First-principles data

* SiO2(101) (α-cristobalite, 4.9 single silanols/nm²), band of the Si-O stretch of OH bonded to Hf and Si (one mode per cell) at the reacting site after the step Hf-O-H* + SiH3(NiPr2) → Hf-O-SiH3* + HNiPr2 (earlier: HfCl4 binds at O-H and loses Cl as HCl, then H2O replaces the grafted group's Cl with OH, releasing HCl (three times)), cell area 1.6 nm²: r²SCAN+rVV10 (remark: not checked against measurements; the product may have lower forms) per-cell infrared absorption intensity for light polarized normal to the surface 89 km/mol